Simulation summary

[HSE06 hybrid DFT] F3PdTl in Pm-3m: E_f = -1.39 eV atom⁻¹
[r2SCAN meta-GGA] GaGeP in P3m1: E_f = -0.31 eV atom⁻¹
[DFT (PBEsol)] tetragonal Heusler MnRh2Sb: E_f = -0.33 eV atom⁻¹
[HSE06 hybrid DFT] Co8Cu in I4/mmm (remark: doubtful: it relaxed to a cell whose proportions differ from the given one's by over 8%): E_f = -0.12 eV atom⁻¹
[DFT-LDA] tin diselenide in P21/c (remark: doubtful: it includes the strain energy of another functional's geometry): E_f = -0.21 eV atom⁻¹ [expt.: SnSe2 (P-3m1): formation enthalpy = -124.7 kJ/mol (298 K)]
[DFT (PBEsol)] Mg2O8V3 in C2/m: E_f = -2.57 eV atom⁻¹
[DFT (PBEsol)] Zr4HfAlN6 in C2/m: E_f = -1.42 eV atom⁻¹
[HSE06 hybrid DFT] BaLaNO in Pca21: E_f = -2.00 eV atom⁻¹
[r2SCAN meta-GGA] Co9FeIn2N3 in P-3m1: E_f = -0.04 eV atom⁻¹
[HSE06 hybrid DFT] In2Ir2MgNiZr3 in Amm2: E_f = -0.69 eV atom⁻¹
[r2SCAN meta-GGA] Bi2NPZn6 in Fm-3m: E_f = 0.26 eV atom⁻¹
[DFT (PBEsol)] Cu2InY2 in P4/mbm: E_f = -0.41 eV atom⁻¹
[rev-vdW-DF2] AgAuS in P1, P1 order with 62% unlike pairs: E_f = -0.06 eV atom⁻¹
[DFT-LDA] ordered Sn0.5Ge0.125Si0.375 in Amm2 (remark: doubtful: it includes the strain energy of another functional's geometry): E_f = 0.10 eV atom⁻¹
[HSE06 hybrid DFT] Bi5Eu2In in I4/mmm (remark: not the ground state): E_f = -0.50 eV atom⁻¹
[revTPSS] BeSb2Si in Amm2: E_f = 0.16 eV atom⁻¹
[SOGGA] AgAs2Ca in P4/nmm: E_f = -0.48 eV atom⁻¹
[r2SCAN meta-GGA] GeS7SeSn3 in R3m: E_f = -0.41 eV atom⁻¹
[MS-PBEl] LuZnSn2 in P4/nmm (remark: doubtful: it includes the strain energy of another functional's geometry): E_f = -0.43 eV atom⁻¹
[HSE06 hybrid DFT] Ag8P2Sb in C2/m: E_f = 0.09 eV atom⁻¹
[vdW-DF3-opt2] Mg2P2Pt5 in P4/mmm (remark: doubtful: it includes the strain energy of another functional's geometry): E_f = -0.66 eV atom⁻¹
[DFT (PBEsol)] chalcopyrite ZnSnN2 in I-42d: E_f = -0.06 eV atom⁻¹
[r2SCAN+rVV10] ordered WTe0.25S1.75 in R3m: E_f = -0.85 eV atom⁻¹
[r2SCAN meta-GGA] InO3Sc in P2/m: E_f = -2.49 eV atom⁻¹